Calculated properties

VW3C2N2 (space group P3m1) / DFT-r2SCAN / theoretical density: 13.68 g cm⁻³ / nearest-neighbor distance averaged over all atoms: 2.142 Å / cell length a: 2.855 Å / unit-cell parameter c: 11.26 Å / mean bond length between the V site and its 6 nearest neighbours: 2.116 Å
Mn3V3Ge2 (space group No. 25) / DFT-r2SCAN / theoretical density: 7.971 g cm⁻³ / nearest-neighbor distance averaged over all atoms: 2.336 Å / cell length a: 4.563 Å / lattice constant b: 4.609 Å / unit-cell parameter c: 4.585 Å / mean bond length between the Mn site and its 14 nearest neighbours: 2.662 Å
MgSnF6 (space group P4/mmm), P4/mmm order with 33% unlike pairs / DFT-r2SCAN / theoretical density: 3.325 g cm⁻³ / nearest-neighbor distance averaged over all atoms: 1.958 Å
PbAg2GeO4 (space group I222) / DFT-r2SCAN / theoretical density: 7.829 g cm⁻³ / nearest-neighbor distance averaged over all atoms: 2.008 Å / cell length a: 5.946 Å / lattice constant b: 6.036 Å / unit-cell parameter c: 6.614 Å / mean bond length between the Pb site and its 4 nearest neighbours: 2.666 Å